Q: What does B3LYP-D4/C-PCM give for HF-induced Si–N bond scission at the Si(OH)$_{2}$-NH unit of the silicon nitride model ring Si(OH)$_{2}$NH(SiH$_{2}$NH) in water (microsolvated by 3 additional H2O, c(etchant) = 1 mol/L, direct path without an adduct) (remark: this method missed its lab check; ωB97M-V's Si-N barriers are far below those from measured etch rates)?
A: The Gibbs free energy increase at 25 °C between the two points that define the ωB97M-V barrier is 52.8 kJ mol⁻¹.

Task: estimate the PBEsol on r2SCAN geometries result for the point defect Ni$_{\mathrm{Ta}}$ in Ta$_{4}$N$_{3}$ (tantalum nitride) (I4/mmm) (ordered alloy, preferred inequivalent site, μ upper bounds from elemental references or spontaneous vacancy formation, without competing compounds) (remark: not checked against measurements).
Answer: dissolution energy of Ni from bulk Ni (Ta-rich) 1.54 eV and dissolution energy of Ni from bulk Ni (N-rich) 0.54 eV

Task: estimate the r2SCAN result for an In atom (neighbours O at 2.10, 2.11, 2.19, 2.21, 2.22 and 2.33 Å; nearest metal In at 3.00 Å; 3.0 Å from the defect) at interstitial H (charge 0; as H on metal; nearest metals Zn at 1.7 Å, Zn at 2.0 Å, In at 2.9 Å, In at 3.0 Å and In at 3.2 Å) in non-crystalline In–Ga–Zn oxide with [In]:[Ga]:[Zn] = 3:1:1 (remark: a learned potential made the glass; the structure isn't a minimum in HSE06; this method's Ga and In couplings were 30 to 70% too small in two measured radicals; the isotropic part lacks core polarization; this form is never the stable one in HSE06).
Answer: isotropic hyperfine constant A$_{iso}$ of ¹¹⁵In -52.9 MHz, weakest principal hyperfine coupling to the indium-115 nucleus -52.3 MHz, principal ¹¹⁵In hyperfine coupling constant of intermediate magnitude -52.4 MHz and largest-magnitude principal value of the ¹¹⁵In hyperfine tensor -54.0 MHz

Q: What does ωB97M-V//PBE0-D3(BJ) give for the gas-phase reaction GeMe3(iBu) → GeMe3 + iBu?
A: The BDE_298 is 323.7 kJ mol⁻¹, the reaction Gibbs free energy at 298 K and 1 bar is 267 kJ mol⁻¹, the reaction Gibbs free energy at 500 K and 1 bar is 226 kJ mol⁻¹ and the reaction Gibbs free energy at 700 K and 1 bar is 186 kJ mol⁻¹.

Task: estimate the ωB97X-D3(BJ) result for gaseous WF5(NCO) (name: pentafluoro(isocyanato)tungsten).
Answer: net atomic charge of tungsten in the Hirshfeld scheme 0.97 e, Hirshfeld partial charge on each fluorine atom -0.17 e and Hirshfeld charge on the isocyanato ligand -0.11 e

Task: estimate the r2SCAN+rVV10//rev-vdW-DF2 result for the reaction Al(CH3)Cl2* → AlCl2* + CH3* on Al/Ir-terminated IrAl(110) (remark: this method puts whole depositions too far uphill).
Answer: ΔE$_{rxn}$ (species adsorbed separately) -0.20 eV

Q: What does transition-state theory on optB88-vdW//r2SCAN+rVV10 give for the reaction [C4H11O3P]* + Ru(dmbd)(CO)3 → [C4H11O3P]Ru(dmbd)(CO)2* + CO (Ru(dmbd)(CO)3 = tricarbonyl(2,3-dimethylbutadiene)ruthenium) at a full inhibitor layer of butylphosphonic acid (bound by BuPO3H2 → PC4H10O3* + ½ H2; 5.7 per nm²) on Ru (0001), bare (surface cell area 1.57 nm², p = 10 Pa) (remark: not checked against measurements; from a constrained structure, not a true saddle; the final products' energy is unknown; the reference layer relaxed to a lower form; with estimated vibrations)?
A: The log10 of the site-normalised net rate (s⁻¹) at 150 °C, parallel reactions not considered is -78.8, the log10 of the site-normalised net rate (s⁻¹) at 250 °C, parallel reactions not considered is -64.3 and the log10 of the site-normalised net rate (s⁻¹) at 350 °C, parallel reactions not considered is -54.4.

Task: estimate the HSE06 result for the point defect Zr$_{\mathrm{Al}}$ in corundum (aluminium oxide) (charge -1, spin 1, about C3 symmetry, nucleus: Al with 6 O at 1.81 to 1.99 Å, 3.63 Å from the atom with the most spin, mean of 3 alike) (remark: the isotropic part lacks core polarization).
Answer: isotropic ²⁷Al HFCC 11.3 MHz and ²⁷Al anisotropic hyperfine constant b (A∥ = a + 2b) 0.61 MHz

Task: estimate the r2SCAN-D4//PBE0-D3(BJ) result for the gas-phase reaction GeCl3(StBu) → GeCl3(SH) + Me2C=CH2 (remark: not checked against measurements).
Answer: ΔH‡ (298 K), one step 153.6 kJ mol⁻¹

Task: estimate the r2SCAN+rVV10 result for rutile-type TiO$_{2}$ with 1 C substituted for Ti per 8 formula units (stress-free, space group Cm) (remark: not checked against measurements).
Answer: C effective coordination number 3, maximum C displacement from the ideal position 1.14 Å and maximum O displacement from the ideal position 0.40 Å

Q: What does LC-ωPBE-D3(BJ)/SMD//B3LYP-D4 give for the aqueous cleavage of the Si-O bond of C6H18O3Si3 (SMILES C[Si]1(C)O[Si](C)(C)[O:2][Si:1](C)(C)O1, between its mapped atoms) by water (3 additional explicit water molecules, pure water, associative pathway, not the lowest one found) (remark: this method missed its lab check)?
A: The activation free energy at 25 °C (largest rise from the reactants or any earlier minimum) is 147.7 kJ mol⁻¹.

Q: What does r2SCAN on r2SCAN+rVV10 geometries give for an O vacancy at the 180° domain wall on (100) in polar orthorhombic (Pca2₁) HfO$_{2}$ (tetragonal order parameter of equal sign on both sides, polar layers in registry, charge q = +2, defect at (0.25, 0.25, 0.25) referred to the nonpolar parent cell, O site (CN 4), 51 Å² of wall per defect) (remark: not checked against measurements; uncorrected for its images' field, which can attract the wall)?
A: The absolute value of the defect energy difference between the two domains is 0.019 eV.

Task: estimate the PBEsol ΔSCF on r2SCAN+rVV10 geometries result for a Cl atom (bonded to Si, and to Al of the surface; one of 2 alike) of intact adsorbed SiH2Cl2 on bare Al(111) (coverage 0.91 per nm²) (remark: its lab check passed, but had no case like this; partly dissociated, with a bond stretched by over 18%; at best metastable, as a reacted form is lower).
Answer: Cl 2p3/2 binding energy (referenced to the Fermi level, calibrated to one measured line) 198.91 eV

Q: What does rev-vdW-DF2 give for COOH* dissociation to CO$_{2}$* + H* on Si-terminated IrSi(011) (cell axes ordered b < a < c) (remark: not checked against measurements)?
A: The ΔE$_{rxn}$ (species adsorbed separately) is -0.11 eV.

Q: What does LDA give for the polar Pca2₁ phase of HfO$_{2}$ with 12.5 cat.% Y and 12.5 cat.% Nb (relaxed lattice parameters and positions (zero stress), one Hf$_{24}$Y$_{4}$Nb$_{4}$O$_{64}$ SQS, no configurational averaging)?
A: The one third of the trace of the static dielectric tensor at fixed strain is 23.4, the static dielectric constant along the long a axis at fixed strain is 20.9, the ε$_{b}$ at fixed strain (static) is 25.9 and the static relative permittivity ε$_{r}$ along the polar c-axis at constant strain is 23.3.

Q: What does rev-vdW-DF2 with HSE06 band edges give for the point defect As$_{\mathrm{i}}$ in aluminum antimonide (AlSb) (μ$_{i}$ = μ$_{i}$(pure element) for every species) (remark: a lower state may be missing; not checked against measurements)?
A: The midgap formation energy is 2.37 eV and the energetically most favorable charge state, Fermi level halfway between VBM and CBM is -1 e.

Task: estimate the r2SCAN result for (110) cleavage of lead(II) telluride (PbTe) (Fm$\bar{3}$m) (cleaved between atomic layers 2.31 Å apart, each surface terminated by both Pb and Te) (remark: on a k-mesh that may miss the band edges).
Answer: computed E$_{g}$ with the two halves rigidly pulled apart by 1.05 Å 0.84 eV, computed E$_{g}$ with the two halves rigidly pulled apart by 1.4 Å 0.74 eV, computed E$_{g}$ with the two halves rigidly pulled apart by 1.9 Å 0.65 eV, computed E$_{g}$ with the two halves rigidly pulled apart by 2.6 Å 0.59 eV and computed E$_{g}$ with the two halves rigidly pulled apart by 3.6 Å 0.57 eV

Task: estimate the rev-vdW-DF2 on r2SCAN+rVV10 geometries result for one potassium atom on an unsupported 1H-phase MoS$_{2}$ monolayer with one sulfur vacancy on the upper side (remark: the same calculation in r2SCAN+rVV10 missed its lab check).
Answer: binding energy at the global-minimum site with respect to the free atom, positive if bound 2.63 eV, E$_{TS}$ (through-sheet penetration, free atom = 0) 7.02 eV, relative energy of the deepest site (zero: adatom on pristine sheet) -1.02 eV and energy relative to an adatom on the pristine sheet at the transition state for passing through 8.63 eV

Task: estimate the optB88-vdW//rev-vdW-DF2 result for atomic carbon adsorbed on molybdenum (110) with CO preadsorbed at 12.5 per nm² (lateral cell area: 1.12 nm²) (remark: the same calculation in rev-vdW-DF2 missed its lab check on clean surfaces).
Answer: ΔE$_{form}$ (ref. CH$_{4}$(g) and H$_{2}$(g)) 2.04 eV and E$_{ads}$ − E$_{ads}$(clean surface), positive if weaker 1.12 eV

Task: estimate the r2SCAN result for an O atom (bonded to 1 In and 3 Zn; 3.13 Å from the defect) at an O vacancy holding one H (charge -1; as H on metal; the missing O was bonded to 1 In and 3 Zn; nearest metals Ga at 1.5 Å, In at 1.8 Å, Zn at 2.5 Å, Zn at 2.6 Å and Zn at 3.3 Å) in non-crystalline In–Ga–Zn oxide with [In]:[Ga]:[Zn] = 1:1:4 (remark: such values missed their lab check; a learned potential made the glass; metals trap two of the electrons, and in HSE06 such forms are almost never as stable as charge +1).
Answer: ¹⁷O QCC (C_Q) 2.65 MHz and asymmetry parameter of the nuclear quadrupole interaction 0.57

Task: estimate the r2SCAN+rVV10 result for a surface Al atom (bonded to 6 Ru, and to 2 O of the adsorbate; 0.2 Å above the adsorbate-free surface's top heavy atom) beside reacted O2 (split into 2 × O (on Al and Ru)) on pristine RuAl (110) facet (surface coverage 1.00 nm⁻²) (remark: other products may be lower).
Answer: Al-Ru bond length (min) 2.60 Å, max. Al-Ru bond distance 2.69 Å and Al–O bond length to the adsorbate 1.80 Å

Q: What does r2SCAN give for a-In-Ga-O (In:Ga = 2:1) containing an H_i defect (remark: a learned potential made the glass; the activation energy is too high, to judge by measurements)?
A: The σ$_{Em}$,LR over samples, from the deepest site, q = +1 is 0.08 eV.

Q: What does HISS give for Si DB with Si_2O backbonding near the interface of HfO$_{2}$/SiO$_{2}$/Si(001) (0.5 Å into the Si from interface 4, the lower (001) face of Si against SiO2, total charge 0, reaction: Si-H + NH3 → Si-NH2 + H2) (remark: one path at one site in one model; the molecule starts bonded to another atom; not checked against measurements)?
A: The forward energy barrier is 2.88 eV.

Q: What does LDA give for a 5-layer stack of MoS2 in AbA BcB CbC BcB CaC stacking (registry given bottom first, anions in caps) (remark: not checked against measurements; the LDA lacks long-range dispersion)?
A: The binding energy per interface between layers is 12.72 meV/Å^2.

Q: What does r2SCAN ΔSCF on r2SCAN+rVV10 geometries give for a Cl atom (bonded to 3 Ir of the surface; one of 2 alike) of reacted PCl3 (split into ClP (on Ir) and 2 × Cl (on Ir)) on bare Ir(111) (coverage 0.98 per nm²) (remark: its lab check passed, but had no case like this; other products may be lower)?
A: The Cl 2p3/2 binding energy (referenced to the Fermi level, calibrated to one measured line) is 198.62 eV.

Task: estimate the r2SCAN+rVV10 result for an inhibitor layer of phenol (bound by phenol → C6H5O* + H*, opening a bond of the surface) on methylated amorphous SiO2 (a model of SiOCH), with 2.8 Si-CH3 and 1.4 OH per nm² (1.45 nm² cell, 0.7 molecules per nm²) (remark: one patch of a glass that a learned potential made; the slab may have a lower form; this layer may not form).
Answer: covered area fraction (van der Waals spheres) 0.18, maximum pinhole diameter 9.3 Å and average layer height above the surface, taken at the molecules' uppermost atoms 3.1 Å

Q: What does PBE0-D3(BJ)//ωB97X-D3(BJ) give for the gas-phase adduct of AlF$_{3}$ with CH$_{3}$OH preceding protonolysis to Al(CH$_{3}$O)F$_{2}$ and HF (multiplicity = 1) (remark: not checked against measurements)?
A: The 298 K enthalpy referenced to the isolated reactants is -137.8 kJ mol⁻¹.

Q: What does HSE06 on r2SCAN+rVV10 geometries give for polar orthorhombic (Pca21) ZrO2 with Sc on 6.25% of the cation sites and compensating vacancies on 1.56% of the O sites ((001) film at -1% biaxial strain, one quasi-random Zr30Sc2O63 cell, uniform polarization reversal with the polar and spacer layers swapping roles)?
A: The computed band-gap energy (at the transition state) is 5.32 eV.

Q: What does PBEsol (partly with r2SCAN force constants) + T-matrix and Boltzmann transport give for Se on N's site in wurtzite AlN (P63mc) (charge -1, no free-carrier scattering, 1e20 defects/cm³) (remark: the same calculation in r2SCAN missed its lab check on dopants that give free carriers; the defect's scattering is probably a little low)?
A: The mean phonon scattering rate at 2 THz due solely to defect-induced IFC changes is 0.70 ns⁻¹, the mean phonon scattering rate at 3 THz due solely to defect-induced IFC changes is 3.9 ns⁻¹, the mean phonon scattering rate at 4 THz due solely to defect-induced IFC changes is 15 ns⁻¹, the mean phonon scattering rate at 6 THz due solely to defect-induced IFC changes is 160 ns⁻¹, the mean phonon scattering rate at 8 THz due solely to defect-induced IFC changes is 180 ns⁻¹ and the mean phonon scattering rate at 12 THz due solely to defect-induced IFC changes is 120 ns⁻¹.

Task: estimate the r2SCAN with HSE06 band edges result for the point defect Gd$_{\mathrm{Si}}$ in alpha-silicon nitride (substituting at Wyckoff site 6c with 4 N around it at a mean 1.74 Å, best-case growth environment for doping, Gd at -3.14 eV and Si at -1.6 eV versus their elemental reservoirs) (remark: not converged with the cell's size; an unsure finite-size correction; the guest's 4f shell is frozen; not checked against measurements).
Answer: E$_{form}$ at the VBM (q = +3) 3.86 eV

Task: estimate the rev-vdW-DF2//r2SCAN+rVV10 result for the reaction RuO4 → RuO3* + O* at a full inhibitor layer of trichloro(propyl)silane (bound by Si(nPr)Cl3 → SiC3H7Cl2* + Cl*; 2.0 per nm²) on Cu (111), bare (slab cell with a surface area of 1.48 nm²) (remark: not checked against measurements; from a constrained structure, not a true saddle; the inhibitors move aside, over an unknown barrier; the top may be a constrained point on the way into the layer).
Answer: apparent activation energy relative to the separated reactants -0.22 eV and ΔE$_{TS}$, inhibited minus uninhibited surface, each at its best site 1.57 eV

Q: What does HSE06 on r2SCAN geometries give for an In atom (neighbours O at 2.07, 2.10, 2.21, 2.21 and 2.21 Å; nearest metal Ga at 3.01 Å; 4.43 Å from the defect) at an O vacancy (charge +1; the missing O was bonded to 1 Ga and 3 Zn; nearest metals Zn at 1.7 Å, Zn at 1.7 Å, Zn at 2.5 Å, Ga at 2.8 Å and Zn at 3.1 Å) in non-crystalline In–Ga–Zn oxide with [In]:[Ga]:[Zn] = 1:3:6 (remark: a learned potential made the glass; this form is never the stable one in HSE06)?
A: The spin-up minus spin-down s-electron count in the atomic PAW sphere is 0.001 electrons, the p spin population ρ$_{p}$ inside the atom's PAW sphere is 0.000 electrons and the d contribution to the atomic spin moment inside the PAW sphere is 0.000 electrons.